crystal; space group; functional; remark; result
MgCu₂SiSe₄; Pmn2₁, orthorhombic; DD-r2SCANH with spin-orbit coupling; -; calculated band gap 2.32 eV
Sn₃GeO₈; Immm, orthorhombic; derived from a search for surface states (r2SCAN); may differ on a face or cut of like energy; semilocal Eg(surface)/Eg(bulk) 80 %
SnZnF₆; R-3, rhombohedral; r2SCAN+rVV10; -; formation energy -2.73 eV atom⁻¹
MgCu2; Fd-3m; r²SCAN; -; average formation energy E_f for a vacancy set 1.23 eV